Computed values

HSE06 + spin-orbit coupling predicts that free carriers (electrons) in In2SiS3 in P-1 has a Seebeck coefficient (1e+18 cm⁻³ doping, 600 K) of -591 μV K⁻¹, a Seebeck coefficient (1e+19 cm⁻³ doping, 600 K) of -393 μV K⁻¹, a Seebeck coefficient (1e+20 cm⁻³ doping, 600 K) of -203 μV K⁻¹ and a Seebeck coefficient (1e+21 cm⁻³ doping, 600 K) of -68 μV K⁻¹.

r2SCAN + spin-orbit coupling predicts that free carriers (electrons) in As2Se3 in P-1 has a Seebeck coefficient (1e+18 cm⁻³ doping, 600 K) of -608 μV K⁻¹, a Seebeck coefficient (1e+19 cm⁻³ doping, 600 K) of -410 μV K⁻¹, a Seebeck coefficient (1e+20 cm⁻³ doping, 600 K) of -218 μV K⁻¹ and a Seebeck coefficient (1e+21 cm⁻³ doping, 600 K) of -59 μV K⁻¹.

r2SCAN + spin-orbit coupling gives free carriers (electrons) in Cu2ZrSe2S in C2/m (remark: The undoped crystal's own electrons and holes change the coefficient by 10 μV/K or more up to 10¹⁸ per cm³ at 600 K and up to 10¹⁹ at 900 K, and the second set's often at heavier doping and lower temperature too. Those values hang on the gap, and on giving electrons and holes the same relaxation time. r2SCAN usually makes a gap too narrow. HSE06 gives these bands a gap of 1.15 eV) a Seebeck coefficient (1e+18 cm⁻³ doping, 600 K) of -543 μV K⁻¹, a Seebeck coefficient (1e+19 cm⁻³ doping, 600 K) of -412 μV K⁻¹, a Seebeck coefficient (1e+20 cm⁻³ doping, 600 K) of -221 μV K⁻¹ and a Seebeck coefficient (1e+21 cm⁻³ doping, 600 K) of -44 μV K⁻¹.

HSE06 + spin-orbit coupling predicts that electrons in Ba3V4O13 in C2/c (remark: The electrons are so heavy that they may hop rather than move in bands, which the calculation assumes) has a Seebeck coefficient (1e+18 cm⁻³ doping, 600 K) of -754 μV K⁻¹, a Seebeck coefficient (1e+19 cm⁻³ doping, 600 K) of -555 μV K⁻¹, a Seebeck coefficient (1e+20 cm⁻³ doping, 600 K) of -356 μV K⁻¹ and a Seebeck coefficient (1e+21 cm⁻³ doping, 600 K) of -147 μV K⁻¹.

HSE06 + spin-orbit coupling gives free carriers (electrons) in orthorhombic Y2TiO5 in Pnma a Seebeck coefficient (1e+18 cm⁻³ doping, 600 K) of -712 μV K⁻¹, a Seebeck coefficient (1e+19 cm⁻³ doping, 600 K) of -514 μV K⁻¹, a Seebeck coefficient (1e+20 cm⁻³ doping, 600 K) of -315 μV K⁻¹ and a Seebeck coefficient (1e+21 cm⁻³ doping, 600 K) of -120 μV K⁻¹.

HSE06 + spin-orbit coupling predicts that free carriers (electrons) in Pd2As in Cmc2_1 has a Seebeck coefficient (1e+18 cm⁻³ doping, 600 K) of -4 μV K⁻¹, a Seebeck coefficient (1e+19 cm⁻³ doping, 600 K) of -4 μV K⁻¹, a Seebeck coefficient (1e+20 cm⁻³ doping, 600 K) of -4 μV K⁻¹ and a Seebeck coefficient (1e+21 cm⁻³ doping, 600 K) of -3 μV K⁻¹.

r2SCAN + spin-orbit coupling predicts that free carriers (electrons) in La2Ta2O7F2 in C2/m has a Seebeck coefficient (1e+18 cm⁻³ doping, 600 K) of -747 μV K⁻¹, a Seebeck coefficient (1e+19 cm⁻³ doping, 600 K) of -548 μV K⁻¹, a Seebeck coefficient (1e+20 cm⁻³ doping, 600 K) of -350 μV K⁻¹ and a Seebeck coefficient (1e+21 cm⁻³ doping, 600 K) of -149 μV K⁻¹.

r2SCAN + spin-orbit coupling gives free carriers (electrons) in BaAg2SnSe4 in I222 (remark: The undoped crystal's own electrons and holes change the coefficient by 10 μV/K or more up to 10¹⁸ per cm³ at 600 K and up to 10¹⁹ at 900 K, and the second set's often at heavier doping and lower temperature too. Those values hang on the gap, and on giving electrons and holes the same relaxation time. r2SCAN usually makes a gap too narrow. HSE06 gives these bands a gap of 0.88 eV) a Seebeck coefficient (1e+18 cm⁻³ doping, 600 K) of -386 μV K⁻¹, a Seebeck coefficient (1e+19 cm⁻³ doping, 600 K) of -253 μV K⁻¹, a Seebeck coefficient (1e+20 cm⁻³ doping, 600 K) of -121 μV K⁻¹ and a Seebeck coefficient (1e+21 cm⁻³ doping, 600 K) of -72 μV K⁻¹.

HSE06 + spin-orbit coupling gives free carriers (electrons) in La2CoAlO6 in R-3 a Seebeck coefficient (1e+18 cm⁻³ doping, 600 K) of -702 μV K⁻¹, a Seebeck coefficient (1e+19 cm⁻³ doping, 600 K) of -504 μV K⁻¹, a Seebeck coefficient (1e+20 cm⁻³ doping, 600 K) of -308 μV K⁻¹ and a Seebeck coefficient (1e+21 cm⁻³ doping, 600 K) of -131 μV K⁻¹.

r2SCAN + spin-orbit coupling predicts that free carriers (electrons) in BaTaSe3 in P6_3/mmc (remark: The undoped crystal's own electrons and holes change the coefficient by 10 μV/K or more up to 10²¹ per cm³ at 300 K, up to 10²¹ at 600 K and up to 10²¹ at 900 K, and the second set's often at heavier doping and lower temperature too. Those values, of which some even have their sign reversed, hang on the overlap, and on giving electrons and holes the same relaxation time. r2SCAN can close a real gap) has a Seebeck coefficient (1e+18 cm⁻³ doping, 600 K) of 4 μV K⁻¹, a Seebeck coefficient (1e+19 cm⁻³ doping, 600 K) of 5 μV K⁻¹, a Seebeck coefficient (1e+20 cm⁻³ doping, 600 K) of 6 μV K⁻¹ and a Seebeck coefficient (1e+21 cm⁻³ doping, 600 K) of 12 μV K⁻¹.

HSE06 + spin-orbit coupling predicts that free carriers (electrons) in PdSiSe3 in C2/m has a Seebeck coefficient (1e+18 cm⁻³ doping, 600 K) of -569 μV K⁻¹, a Seebeck coefficient (1e+19 cm⁻³ doping, 600 K) of -373 μV K⁻¹, a Seebeck coefficient (1e+20 cm⁻³ doping, 600 K) of -192 μV K⁻¹ and a Seebeck coefficient (1e+21 cm⁻³ doping, 600 K) of -77 μV K⁻¹.

HSE06 + spin-orbit coupling predicts that electrons in Li2O2 in P-6m2 has a Seebeck coefficient (1e+18 cm⁻³ doping, 600 K) of -646 μV K⁻¹, a Seebeck coefficient (1e+19 cm⁻³ doping, 600 K) of -448 μV K⁻¹, a Seebeck coefficient (1e+20 cm⁻³ doping, 600 K) of -256 μV K⁻¹ and a Seebeck coefficient (1e+21 cm⁻³ doping, 600 K) of -105 μV K⁻¹.

r2SCAN + spin-orbit coupling gives hole-type charge carriers in Zr3SnO8 in I-42m a Seebeck coefficient (1e+18 cm⁻³ doping, 600 K) of 847 μV K⁻¹, a Seebeck coefficient (1e+19 cm⁻³ doping, 600 K) of 649 μV K⁻¹, a Seebeck coefficient (1e+20 cm⁻³ doping, 600 K) of 452 μV K⁻¹ and a Seebeck coefficient (1e+21 cm⁻³ doping, 600 K) of 259 μV K⁻¹.

HSE06 + spin-orbit coupling predicts that free carriers (electrons) in YSbSe3 in P2_1/m has a Seebeck coefficient (1e+18 cm⁻³ doping, 600 K) of -553 μV K⁻¹, a Seebeck coefficient (1e+19 cm⁻³ doping, 600 K) of -355 μV K⁻¹, a Seebeck coefficient (1e+20 cm⁻³ doping, 600 K) of -163 μV K⁻¹ and a Seebeck coefficient (1e+21 cm⁻³ doping, 600 K) of -42 μV K⁻¹.

HSE06 + spin-orbit coupling predicts that hole-type charge carriers in Sr2SnS3 in Immm has a Seebeck coefficient (1e+18 cm⁻³ doping, 600 K) of 686 μV K⁻¹, a Seebeck coefficient (1e+19 cm⁻³ doping, 600 K) of 487 μV K⁻¹, a Seebeck coefficient (1e+20 cm⁻³ doping, 600 K) of 289 μV K⁻¹ and a Seebeck coefficient (1e+21 cm⁻³ doping, 600 K) of 90 μV K⁻¹.

HSE06 + spin-orbit coupling gives holes in CuAlCOCl4 in P-1 (remark: The holes are so heavy that they may hop rather than move in bands, which the calculation assumes) a Seebeck coefficient (1e+18 cm⁻³ doping, 600 K) of 803 μV K⁻¹, a Seebeck coefficient (1e+19 cm⁻³ doping, 600 K) of 605 μV K⁻¹, a Seebeck coefficient (1e+20 cm⁻³ doping, 600 K) of 406 μV K⁻¹ and a Seebeck coefficient (1e+21 cm⁻³ doping, 600 K) of 206 μV K⁻¹.

r2SCAN + spin-orbit coupling predicts that electrons in SrHfO3 in Imma has a Seebeck coefficient (1e+18 cm⁻³ doping, 600 K) of -551 μV K⁻¹, a Seebeck coefficient (1e+19 cm⁻³ doping, 600 K) of -354 μV K⁻¹, a Seebeck coefficient (1e+20 cm⁻³ doping, 600 K) of -176 μV K⁻¹ and a Seebeck coefficient (1e+21 cm⁻³ doping, 600 K) of -82 μV K⁻¹.

r2SCAN + spin-orbit coupling gives hole-type charge carriers in Ca6HfS8 in Fm-3m a Seebeck coefficient (1e+18 cm⁻³ doping, 600 K) of 681 μV K⁻¹, a Seebeck coefficient (1e+19 cm⁻³ doping, 600 K) of 484 μV K⁻¹, a Seebeck coefficient (1e+20 cm⁻³ doping, 600 K) of 291 μV K⁻¹ and a Seebeck coefficient (1e+21 cm⁻³ doping, 600 K) of 130 μV K⁻¹.

HSE06 + spin-orbit coupling gives free carriers (electrons) in Ca3Al2O6 in I4/mmm a Seebeck coefficient (1e+18 cm⁻³ doping, 600 K) of -554 μV K⁻¹, a Seebeck coefficient (1e+19 cm⁻³ doping, 600 K) of -359 μV K⁻¹, a Seebeck coefficient (1e+20 cm⁻³ doping, 600 K) of -191 μV K⁻¹ and a Seebeck coefficient (1e+21 cm⁻³ doping, 600 K) of -78 μV K⁻¹.

r2SCAN + spin-orbit coupling gives holes in BaSrPdO3 in C2/m (remark: The undoped crystal's own electrons and holes change the coefficient by 10 μV/K or more up to 10¹⁹ per cm³ at 600 K and up to 10²⁰ at 900 K, and the second set's often at heavier doping and lower temperature too. Those values, of which some even have their sign reversed, hang on the gap, and on giving electrons and holes the same relaxation time. r2SCAN usually makes a gap too narrow. HSE06 gives these bands a gap of 2.01 eV) a Seebeck coefficient (1e+18 cm⁻³ doping, 600 K) of -267 μV K⁻¹, a Seebeck coefficient (1e+19 cm⁻³ doping, 600 K) of 411 μV K⁻¹, a Seebeck coefficient (1e+20 cm⁻³ doping, 600 K) of 367 μV K⁻¹ and a Seebeck coefficient (1e+21 cm⁻³ doping, 600 K) of 180 μV K⁻¹.

r2SCAN + spin-orbit coupling predicts that hole-type charge carriers in La3YO6 in R-3 (remark: The holes are so heavy that they may hop rather than move in bands, which the calculation assumes) has a Seebeck coefficient (1e+18 cm⁻³ doping, 600 K) of 837 μV K⁻¹, a Seebeck coefficient (1e+19 cm⁻³ doping, 600 K) of 638 μV K⁻¹, a Seebeck coefficient (1e+20 cm⁻³ doping, 600 K) of 440 μV K⁻¹ and a Seebeck coefficient (1e+21 cm⁻³ doping, 600 K) of 241 μV K⁻¹.

r2SCAN + spin-orbit coupling gives hole-type charge carriers in spinel Zr3N4 (remark: The undoped crystal's own electrons and holes change the coefficient by 10 μV/K or more up to 10¹⁸ per cm³ at 900 K, and the second set's often at heavier doping and lower temperature too. Those values hang on the gap, and on giving electrons and holes the same relaxation time. r2SCAN usually makes a gap too narrow. HSE06 gives these bands a gap of 1.59 eV) a Seebeck coefficient (1e+18 cm⁻³ doping, 600 K) of 720 μV K⁻¹, a Seebeck coefficient (1e+19 cm⁻³ doping, 600 K) of 522 μV K⁻¹, a Seebeck coefficient (1e+20 cm⁻³ doping, 600 K) of 326 μV K⁻¹ and a Seebeck coefficient (1e+21 cm⁻³ doping, 600 K) of 152 μV K⁻¹.

r2SCAN + spin-orbit coupling gives free carriers (electrons) in ordered Mg0.5Cd0.5SiAs2 in I-4 a Seebeck coefficient (1e+18 cm⁻³ doping, 600 K) of -506 μV K⁻¹, a Seebeck coefficient (1e+19 cm⁻³ doping, 600 K) of -316 μV K⁻¹, a Seebeck coefficient (1e+20 cm⁻³ doping, 600 K) of -175 μV K⁻¹ and a Seebeck coefficient (1e+21 cm⁻³ doping, 600 K) of -81 μV K⁻¹.

r2SCAN + spin-orbit coupling gives free carriers (electrons) in rhombohedral BiI3 a Seebeck coefficient (1e+18 cm⁻³ doping, 600 K) of -612 μV K⁻¹, a Seebeck coefficient (1e+19 cm⁻³ doping, 600 K) of -414 μV K⁻¹, a Seebeck coefficient (1e+20 cm⁻³ doping, 600 K) of -221 μV K⁻¹ and a Seebeck coefficient (1e+21 cm⁻³ doping, 600 K) of -57 μV K⁻¹.